r²SCAN gives niobium cobalt nickel boride (NbCoNiB2) (I-4m2) a stiffness coefficient c11 of 497 GPa, a stiffness coefficient c12 of 221 GPa, a stiffness coefficient c13 of 168 GPa, a stiffness coefficient c33 of 551 GPa, a stiffness coefficient c44 of 204 GPa and a stiffness coefficient c66 of 257 GPa.

r²SCAN gives Ag2CuP2O7 (C2/c) a stiffness coefficient c11 of 98.2 GPa, a stiffness coefficient c12 of 53.9 GPa, a stiffness coefficient c13 of 64.6 GPa, a stiffness coefficient c22 of 64.3 GPa, a stiffness coefficient c23 of 52.3 GPa and a stiffness coefficient c33 of 109 GPa.

r2SCAN+U predicts that Mn2CrV3(PO4)6 (P1) has a stiffness coefficient c11 of 214 GPa, a stiffness coefficient c12 of 106 GPa, a stiffness coefficient c13 of 102 GPa, a stiffness coefficient c22 of 225 GPa, a stiffness coefficient c23 of 108 GPa and a stiffness coefficient c33 of 232 GPa.

r²SCAN gives iron cobalt aluminum boride (Fe2CoAl2B2) (Cmmm) a stiffness coefficient c44 of 138 GPa, a stiffness coefficient c55 of 171 GPa and a stiffness coefficient c66 of 147 GPa.

r2SCAN+rVV10 gives Y4GeBi2 (I-42d) a stiffness coefficient c11 of 136 GPa, a stiffness coefficient c12 of 45.1 GPa, a stiffness coefficient c13 of 29.0 GPa, a stiffness coefficient c33 of 120 GPa, a stiffness coefficient c44 of 24.2 GPa and a stiffness coefficient c66 of 35.1 GPa.

r2SCAN+rVV10 gives La6AsTe3S2 (C2/m) a stiffness coefficient c11 of 115 GPa, a stiffness coefficient c12 of 35.7 GPa, a stiffness coefficient c13 of 53.2 GPa, a stiffness coefficient c22 of 115 GPa, a stiffness coefficient c23 of 53.5 GPa and a stiffness coefficient c33 of 102 GPa.

r2SCAN+U gives Cr2O(PO4)2 (Pnma) a stiffness coefficient c11 of 229 GPa, a stiffness coefficient c12 of 71.0 GPa, a stiffness coefficient c13 of 54.0 GPa, a stiffness coefficient c22 of 262 GPa, a stiffness coefficient c23 of 27.0 GPa and a stiffness coefficient c33 of 99.9 GPa.

r²SCAN gives calcium iridium carbide (Ca3Ir2C) (C2/c) a stiffness coefficient c44 of 28.2 GPa, a stiffness coefficient c55 of 44.6 GPa, a stiffness coefficient c66 of 9.0 GPa, a stiffness coefficient c15 of -47.8 GPa, a stiffness coefficient c25 of -8.6 GPa and a stiffness coefficient c35 of -6.7 GPa.